DFT results

## BiAl3O6 (Pm)
PBEsol results
density: 4.522 g/cm³
mean distance to the nearest neighbour: 1.782 Å
lattice constant a: 4.481 Å
lattice constant b: 3.148 Å
lattice constant c: 10.27 Å
β of the conventional cell: 101.8 °

## orthorhombic TiNiSi (Pnma), +2% biaxial strain in the (001) plane
RPBE results
density of states within about 0.4 eV of the Fermi level: 0.599 states/eV per atom

## rhombohedral Ta3CrVC5 (tantalum chromium vanadium carbide) (#160)
PBE results
remark: doubtful
density of states within about 0.2 eV of the Fermi level: 0.410 states/eV per atom
largest spin moment on one atom: 1.838 μB

## orthorhombic FeNiB2 (iron nickel boride) (#38)
PBE results
lattice constant a: 2.995 Å
lattice constant b: 2.924 Å
lattice constant c: 7.354 Å
density: 7.022 g/cm³
mean distance to the nearest neighbour: 1.964 Å

## Ba2SrPbHf4O12 (I4/mmm), -2.4% uniaxial strain along [100]
PBE results
volume: 14.4 Å³ per atom

## L12 AgPt3 (Pm-3m)
PET-OMat-S (machine-learned potential) results
shear modulus (Hill average): 56.61 GPa
Young's modulus (Hill average): 154.6 GPa
elastic constant C11: 235.1 GPa
elastic constant C12: 169.5 GPa
elastic constant C44: 81.62 GPa

## monoclinic VSnS4 (vanadium tin sulfide) (#10), +1.6% uniaxial strain along [001], other dimensions held
PBE+D3(BJ) results
calculated band gap: 0.00 eV

## tetragonal Sr2CrGe2O8 (#100)
PBE+U results
formation energy: -2.47 eV per atom

## orthorhombic GeSi2C2 (#44)
r2SCAN+rVV10 results
density of states within about 0.2 eV of the Fermi level: 0.160 states/eV per atom

## hexagonal cesium selenide (#194), at 2 GPa
GW (G0W0@PBEsol) results
calculated smallest direct gap: 3.601 eV

## triclinic Sb5Al3P4As4 (#1)
HSE06 results
remark: doubtful: the step to a band edge, which was taken from another method's bands, may not hold here
calculated smallest direct gap: 0.506 eV

## hexagonal CrCuAs (chromium copper arsenide) (#189)
PBE results
remark: not the ground state
volume: 15.2 Å³ per atom